HSE06 on r²SCAN geometries gives an O atom (neighbours Ga at 1.83 Å (which has 3 O), Ga at 1.86 Å (5 O), Zn at 1.99 Å (5 O); 2.77 Å from the defect) at an O vacancy with one H 2.5 Å away (charge 0; as H on metal; the missing O was bonded to 1 Ga and 2 Zn; the metals nearest to the vacant site are Ga at 1.7 Å, Zn at 1.8 Å, Zn at 2.2 Å, Ga at 3.5 Å and Zn at 3.6 Å) in InGaZnO4 (amorphous, low density, 5.24 g/cm³) (remark: not checked against measurements; a learned potential made the glass; this form is never the stable one in HSE06) a ¹⁷O isotropic hyperfine coupling constant of -38.1 MHz, a principal ¹⁷O HFCC (smallest in magnitude) of -26.2 MHz, an intermediate-magnitude ¹⁷O A-tensor principal component of -26.6 MHz and a principal value of A(¹⁷O) with the largest magnitude of -61.5 MHz.
LAK on r²SCAN geometries gives an O atom (neighbours Ga at 1.85 Å (which has 4 O), Ga at 1.88 Å (3 O), Ga at 1.90 Å (5 O); 2.54 Å from the defect) at an O vacancy holding one H (charge 0; as H on metal; the missing O was bonded to 4 Ga; nearest metals Ga at 1.9 Å, Ga at 2.1 Å, Ga at 2.5 Å, Ga at 2.5 Å and Ga at 2.6 Å) in amorphous In-Ga-O with In:Ga = 1:5 (remark: not checked against measurements; a learned potential made the glass; it may ionize in a larger cell; this form is never the stable one in HSE06) a ¹⁷O isotropic hyperfine coupling constant of -86.0 MHz, a principal ¹⁷O HFCC (smallest in magnitude) of -79.0 MHz, an intermediate-magnitude ¹⁷O A-tensor principal component of -79.0 MHz and a principal value of A(¹⁷O) with the largest magnitude of -101 MHz.
LAK on r²SCAN geometries gives an O atom (neighbours Zn at 1.81 Å (which has 3 O), Zn at 1.91 Å (4 O), Zn at 1.95 Å (4 O); 3.3 Å from the defect) at an O vacancy with one H 2.0 Å away (charge 0; as H on metal; the missing O was bonded to 4 Zn; the metals nearest to the vacant site are Zn at 1.9 Å, Zn at 1.9 Å, Zn at 2.3 Å, Zn at 2.4 Å and Zn at 3.4 Å) in amorphous In-Zn oxide (In:Zn = 1:5) (remark: not checked against measurements; a learned potential made the glass; it may ionize in a larger cell; this form is never the stable one in HSE06) a ¹⁷O isotropic hyperfine coupling constant of -21.3 MHz, a principal ¹⁷O HFCC (smallest in magnitude) of -15.9 MHz, an intermediate-magnitude ¹⁷O A-tensor principal component of -16.0 MHz and a principal value of A(¹⁷O) with the largest magnitude of -32.0 MHz.
LAK on r²SCAN geometries predicts that an O atom (neighbours Ga at 1.97 Å (which has 6 O), In at 2.10 Å (5 O), In at 2.11 Å (4 O); 3.18 Å from the defect) at an O vacancy with one H 3.1 Å away (charge 0; as H on metal; the missing O was bonded to 1 In, 1 Ga and 2 Zn; the metals nearest to the vacant site are Zn at 1.9 Å, In at 2.2 Å, In at 2.4 Å, Ga at 2.7 Å and Ga at 3.4 Å) in amorphous multicomponent oxide with In, Ga and Zn cations in a mole ratio of 4:2:3 (remark: not checked against measurements; a learned potential made the glass; it may ionize in a larger cell; this form is never the stable one in HSE06) has a ¹⁷O isotropic hyperfine coupling constant of -71.3 MHz, a principal ¹⁷O HFCC (smallest in magnitude) of -61.6 MHz, an intermediate-magnitude ¹⁷O A-tensor principal component of -61.8 MHz and a principal value of A(¹⁷O) with the largest magnitude of -90.4 MHz.
LAK on r²SCAN geometries gives an O atom (neighbours Ga at 1.84 Å (which has 4 O), In at 2.13 Å (4 O), In at 2.19 Å (6 O); 3.82 Å from the defect) at an O vacancy holding one H (charge 0; as H on metal; the missing O was bonded to 2 In and 1 Zn; nearest metals Zn at 1.8 Å, In at 2.2 Å, In at 2.3 Å, Zn at 2.9 Å and Ga at 3.5 Å) in amorphous multicomponent oxide with In, Ga and Zn cations in a mole ratio of 2:1:2 (remark: not checked against measurements; a learned potential made the glass; it may ionize in a larger cell; this form is never the stable one in HSE06) a ¹⁷O isotropic hyperfine coupling constant of -90.0 MHz, a principal ¹⁷O HFCC (smallest in magnitude) of -79.0 MHz, an intermediate-magnitude ¹⁷O A-tensor principal component of -79.0 MHz and a principal value of A(¹⁷O) with the largest magnitude of -112 MHz.
r2SCAN meta-GGA gives an O atom (neighbours In at 2.10 Å (which has 4 O), Zn at 2.10 Å (4 O), In at 2.14 Å (5 O), In at 2.59 Å (5 O); 2.38 Å from the defect) at an O vacancy with one H 2.4 Å away (charge 0; as H on metal; the missing O was bonded to 2 In and 1 Zn; the metals nearest to the vacant site are In at 1.8 Å, Zn at 1.8 Å, In at 2.4 Å, In at 3.1 Å and Zn at 3.7 Å) in amorphous In-Zn oxide (In:Zn = 1:2) (remark: not checked against measurements; a learned potential made the glass; this form is never the stable one in HSE06) a ¹⁷O isotropic hyperfine coupling constant of -46.4 MHz, a principal ¹⁷O HFCC (smallest in magnitude) of -37.4 MHz, an intermediate-magnitude ¹⁷O A-tensor principal component of -38.1 MHz and a principal value of A(¹⁷O) with the largest magnitude of -63.8 MHz.
LAK on r²SCAN geometries gives an O atom (neighbours Zn at 1.97 Å (which has 4 O), In at 2.09 Å (3 O), In at 2.31 Å (6 O), In at 2.40 Å (5 O); 3.37 Å from the defect) at an O vacancy with one H 2.7 Å away (charge 0; as H on metal; the missing O was bonded to 3 In; the metals nearest to the vacant site are In at 1.7 Å, Zn at 2.4 Å, In at 2.5 Å, Zn at 2.5 Å and Zn at 3.2 Å) in amorphous In-Zn-O with In:Zn = 2:1 (remark: not checked against measurements; a learned potential made the glass; the structure isn't a minimum in HSE06; it may ionize in a larger cell; this form is never the stable one in HSE06) a ¹⁷O isotropic hyperfine coupling constant of -27.5 MHz, a principal ¹⁷O HFCC (smallest in magnitude) of -15.5 MHz, an intermediate-magnitude ¹⁷O A-tensor principal component of -15.6 MHz and a principal value of A(¹⁷O) with the largest magnitude of -51.4 MHz.